{"formula": "alpha-Al2O3", "sg": "R-3c", "case": "Cl on O's site next to Zr on Al's site, charge 0, spin 1, about C1 symmetry, nucleus: O with 3 Al at 1.79 to 1.90 Å and 1 Zr at 2.11 Å, 2.11 Å from the atom with the most spin", "xc": "r²SCAN on HSE06 geometries", "remark": "the ground state is unsure; in a test radical the isotropic part was over 25% off the all-electron value", "isotropic hyperfine interaction with the oxygen-17 nucleus [MHz]": -3.18, "anisotropic ¹⁷O hyperfine coupling constant b (A∥ = a + 2b) [MHz]": -2.88}
{"formula": "monoclinic HfO2", "sg": "P21/c", "case": "Mg on Hf's site next to Y on Hf's site, charge 0, spin 1/2, about C1 symmetry, nucleus: O with 1 O at 1.32 Å, 1 Hf at 2.29 Å and 1 Mg at 2.30 Å, with the most spin", "xc": "DFT-HSE06", "isotropic hyperfine interaction with the oxygen-17 nucleus [MHz]": -41.7, "anisotropic ¹⁷O hyperfine coupling constant b (A∥ = a + 2b) [MHz]": -80.6, "∫(ρ↑ − ρ↓) dV over the atom's Voronoi cell [electrons]": 0.448, "s contribution to the site's PAW-sphere spin magnetisation [electrons]": 0.008, "spin-up minus spin-down p occupation in the atom's PAW sphere [electrons]": 0.379}
{"formula": "baddeleyite (zirconia)", "case": "vacancy on the oxygen sublattice next to germanium on the zirconium site, charge +1, spin 1/2, on the O site with 3 Zr at a mean 2.09 Å, about C1 symmetry, nucleus: O with 3 Zr at 2.04 to 2.21 Å, 2.81 Å from the atom with the most spin", "xc": "DD-PBE0 on HSE06 geometries", "remark": "this charge is never the stable one", "isotropic hyperfine interaction with the oxygen-17 nucleus [MHz]": -31.2, "anisotropic ¹⁷O hyperfine coupling constant b (A∥ = a + 2b) [MHz]": -7.99, "e²qQ/h for ¹⁷O [MHz]": 1.26, "∫(ρ↑ − ρ↓) dV over the atom's Voronoi cell [electrons]": 0.066}
{"formula": "HfZrO4", "sg": "Pc", "case": "Ta on Hf's site next to interstitial H, polar orthorhombic phase, Hf and Zr in alternate (001) planes, charge -1, spin 1/2, about C1 symmetry, nucleus: O with 1 Hf at 2.09 Å, 1 H at 2.10 Å, 2 Zr at 2.10 to 2.43 Å and 1 Ta at 2.20 Å, 2.2 Å from the atom with the most spin", "xc": "DFT-HSE06", "isotropic hyperfine interaction with the oxygen-17 nucleus [MHz]": 0.31, "anisotropic ¹⁷O hyperfine coupling constant b (A∥ = a + 2b) [MHz]": -4.13, "e²qQ/h for ¹⁷O [MHz]": -1.54, "asymmetry of the EFG tensor": 0.78, "∫(ρ↑ − ρ↓) dV over the atom's Voronoi cell [electrons]": 0.038, "spin-up minus spin-down p occupation in the atom's PAW sphere [electrons]": 0.007}
{"formula": "β-Ga2O3", "sg": "C2/m", "case": "Li on Ga's site next to Zr on Ga's site, charge 0, spin 1/2, on the Ga site with 4 O at a mean 1.84 Å and the Ga site with 6 O at a mean 2.00 Å, about C1 symmetry, nucleus: O with 2 Ga at 1.89 to 2.00 Å and 1 Li at 1.94 Å, with the most spin", "xc": "r²SCAN on HSE06 geometries", "remark": "in a test radical the isotropic part was over 25% off the all-electron value", "isotropic hyperfine interaction with the oxygen-17 nucleus [MHz]": -103, "anisotropic ¹⁷O hyperfine coupling constant b (A∥ = a + 2b) [MHz]": -115}